First-principles data

| compound | system | functional | remark | result |
|---|---|---|---|---|
| the reaction O2* → 2 O* on Ir(111) precovered with 1.9 CH2CHCH2 per nm² | 1.03 nm² cell | harmonic transition-state theory on RPBE//rev-vdW-DF2 | - | log10 of the forward rate constant in s⁻¹ (200 °C) 12.0; log10 of the forward rate constant in s⁻¹ (300 °C) 12.2; log10 of the forward rate constant in s⁻¹ (400 °C) 12.3; log10 of the backward rate constant in s⁻¹ (300 °C, per site at unit coverages) -5.2 |
| gas-phase silylation Ru(CH3)Cp(CO)2 + Si2H6 → Ru(SiH3)Cp(CO)2 + SiH3CH3 | - | r2SCAN-D4//ωB97X-D3(BJ) | not checked against measurements; part of the path wasn't followed, so the barrier may be higher | activation enthalpy at 298 K (from separated reactants, singlet path) 134.7 kJ/mol |
| interstitial H in amorphous In-Ga-Zn oxide (In:Ga:Zn = 1:4:1) | 174-atom sample no. 2, Fermi level at the conduction band minimum, against ½H2 | DD-PBE0 | a learned potential made the glass; not checked against measurements | formation energy at the most stable site (charge +1) -0.09 eV; formation energy at the most stable site (charge -1, counting only the hydride at -1) 0.07 eV; formation energy at the most stable site (charge -1, as a hydroxyl beside two trapped electrons) -0.72 eV |
| AlN (aluminum nitride) | interstitial Si, charge +2 | HSE06 (partly with r2SCAN force constants) + T-matrix | not checked against measurements; the defect's scattering is probably a little low; a weak resonance can come from the cell's size; rough, as a distortion around the defect is nearly unstable | resonant phonon-scattering frequency 2.1 THz |